DFT results

We ran DFT (r2SCAN) on an In atom (bonded to 5 O; 3.22 Å from the defect) at an O vacancy (charge 0; the missing O was bonded to 1 In and 2 Ga; nearest metals Ga at 1.7 Å, Ga at 1.8 Å, In at 2.6 Å, In at 3.2 Å and Zn at 3.5 Å) in amorphous oxide with a metal composition of In:Ga:Zn = 2:3:1 (remark: such values missed their lab check, which had only other elements; a learned potential made the glass) and found that its quadrupole coupling C_Q of ¹¹⁵In is 131 MHz and its field-gradient asymmetry η is 0.63.
We ran RPBE on rescaled r2SCAN geometries on Ar trapped at a vacancy of Ti in Ti2AlC (P63/mmc) (Ar next to 5 Ti and 7 Al, one Al atom moved from its own site to a site of Ti) (remark: not checked against measurements; the lone vacancy reconstructs, with one Al atom moved from its own site to a site of Ti) and found that its binding energy of interstitial Ar to the vacancy (positive if they attract, without zero-point energy) is 3.67 eV and its binding energy of interstitial Ar to the vacancy (positive if they attract, with zero-point energy from r2SCAN) is 3.69 eV.
We ran rev-vdW-DF2 on CH on the Al/Co-terminated (110) surface of CoAl at an initial Al(CH₃) coverage of 3.3 nm⁻² (slab area 0.91 × 10⁻¹⁴ cm² per cell) (remark: this method missed its lab check on clean surfaces) and found that its formation energy (against CH4(g) and H2(g)) is 0.89 eV and its change in adsorption energy from the clean surface (positive if weaker) is 0.01 eV.
We ran PBEsol on r2SCAN geometries on an extra In atom in amorphous Cu50Ta50 (relaxed from the largest voids, mean over sites) (remark: not checked against measurements; a learned potential made the glass) and found that its solution energy (against bulk In) is 0.89 eV and its solution energy at the easiest hop's saddle (against bulk In) is 1.98 eV.
When the reaction Ru(MeCp)2* → Ru(cyclo[C(CH2)CHCHCHCH])(MeCp)* + H* on Ru(0001) precovered with 7.5 NH per nm² (slab area 1.59 × 10⁻¹⁴ cm² per cell) is calculated with optB88-vdW//rev-vdW-DF2 (remark: the same calculation in rev-vdW-DF2 missed its lab check on clean surfaces' barriers; the layer has a lower arrangement that the search missed), the activation barrier from the adsorbed reactant is 1.28 eV.
We ran DFT (r2SCAN) on an extra Ta atom in amorphous Si2N2O (charge 0, mean over cells) (remark: not checked against measurements; a learned potential made the glass; a lower path may be missing; a saddle is unconfirmed; the guest binds to a flaw of the glass in some cells) and found that its barrier to migrate 10 Å from its lowest site is 5.33 eV.
When an O atom (bonded to 3 Ga; 3.00 Å from the defect) at interstitial H (charge +1; as a hydroxyl; nearest metals Ga at 2.4 Å, Ga at 2.4 Å, Ga at 2.8 Å, Ga at 3.0 Å and Ga at 3.1 Å) in a-GaZnO (Ga:Zn = 5:1) is calculated with DFT (r2SCAN) (remark: such values missed their lab check; a learned potential made the glass), the quadrupole coupling C_Q of ¹⁷O is 4.04 MHz and the field-gradient asymmetry η is 0.69.
We ran DD-PBE0 on HSE06 geometries on the Ta_{Zr}–Ge_{Zr} pair in monoclinic zirconium(IV) oxide (charge 0, spin 1/2, about C1 symmetry, nucleus: O with 3 Zr at 2.09 to 2.18 Å, 2.54 Å from the atom with the most spin) (remark: this charge is never the stable one) and found that its isotropic ¹⁷O hyperfine coupling a is -36.7 MHz, its axial ¹⁷O hyperfine coupling b (A∥ = a + 2b) is -5.53 MHz, its quadrupole coupling eQVzz/h of ¹⁷O is -1.20 MHz and its net spin on the atom (in its Voronoi cell) is 0.047 electrons.